DFT results

HSE06 run on vacant oxygen site near the boundary between amorphous Al2O3 and the (-201) face of β-phase Ga2O3, 5.0 Å into the amorphous Al2O3 from interface 1 (remark: one site in one model; shallow levels aren't counted; a lower structure may be missing) finished: stable charge across the gap of β-Ga2O3 = 2 e